## Au4InP (F-43m)
MACE-MPA-0 (machine-learned potential) results
volume: 20.1 Å³ per atom

## LaCo3B4O12 (R32), +2% equibiaxial strain in (0001)
PBEsol results
mean electron mass: 1.71 electron masses

## BiSb3Se6, sheet
HSE06 results
remark: doubtful: the cells may differ in a second way, such as a distortion that only some of them made, so their differences needn't come from the stated change
ionization potential: 5.63 eV

## Au2Ag4Cl5Br (P3m1)
PET-OMAD-S (machine-learned potential) results
remark: doubtful: it relaxed to a cell whose proportions differ from the given one's by over 8%
energy of formation: -0.21 eV per atom

## HfWGeSiO8 (P-1)
PET-MAD-S 1.6 (machine-learned potential) results
bulk modulus: 263 GPa

## AuCuSn2 (P-3m1), -1.5% equibiaxial strain in (10-10)
PBEsol results
density of states within about 0.2 eV of the Fermi level: 0.316 states/eV per atom
mean Fermi velocity: 11.39 10⁵ m/s
energy relative to the unstrained cell: 3.201 meV/atom
mean in-plane stress, positive in tension: -1.746 GPa

## Cu2WS4, sheet, uniaxial strain ε_yy = +4%, y in-plane and ⊥ shortest lattice vector
r2SCAN results
lowest optical phonon at the zone centre (negative if imaginary): 93.62 cm⁻¹

## CdSnO3 (R32)
PBE results
volume: 13.6 Å³ per atom

## Pd3Au2CoSn2 (Pmm2)
PBEsol results
remark: not the ground state
density of states within about 0.2 eV of the Fermi level: 0.689 states/eV per atom
spin polarisation near the Fermi level: -37.50 %
largest spin moment on one atom: 1.432 μB

## antiperovskite Ti3TlN
PET-OMat-S (machine-learned potential) results
shear modulus (Hill average): 36.90 GPa
Young's modulus (Hill average): 101.6 GPa
elastic constant C11: 187.4 GPa
elastic constant C12: 111.9 GPa
elastic constant C44: 36.35 GPa
Poisson's ratio (Hill average): 0.377

## Sr2HfTiO6 (P4/mmm)
r2SCAN results
remark: doubtful
mean electron mass: 0.71 electron masses

## NiAuMg2 (P4/mmm), -0.5% equibiaxial strain in (110)
revPBE results
density of states within about 0.2 eV of the Fermi level: 0.439 states/eV per atom
mean Fermi velocity: 6.749 10⁵ m/s